Computed values

r²SCAN gives S at the O position complexed with Mg at the Hf position in monoclinic hafnium dioxide (charge +4, at a 3-fold site of O, C1 symmetry, atom: the defect's S, with 3 O, 1 Mg and 4 Hf as neighbours) an Einstein frequency along the stiffest axis (all other atoms fixed) of 676 cm^-1, an Einstein wavenumber along the intermediate principal axis (all other atoms fixed) of 613 cm^-1 and an Einstein wavenumber along the softest principal axis (all other atoms fixed) of 548 cm^-1.
r²SCAN gives Fe at the Ga position complexed with F at the N position in gallium mononitride (GaN) (charge +1, Cs symmetry, atom: the defect's F, with 3 Ga as neighbours) an Einstein frequency along the stiffest axis (all other atoms fixed) of 296 cm^-1, an Einstein wavenumber along the intermediate principal axis (all other atoms fixed) of 275 cm^-1 and an Einstein wavenumber along the softest principal axis (all other atoms fixed) of 228 cm^-1.
r²SCAN predicts that P at the Si position complexed with Al at the Si position in 3C-carborundum (F-43m, no. 216) (3C polytype, charge 0, Cs symmetry, atom: the defect's P, with 4 C as neighbours) has an Einstein frequency along the stiffest axis (all other atoms fixed) of 537 cm^-1, an Einstein wavenumber along the intermediate principal axis (all other atoms fixed) of 510 cm^-1 and an Einstein wavenumber along the softest principal axis (all other atoms fixed) of 507 cm^-1.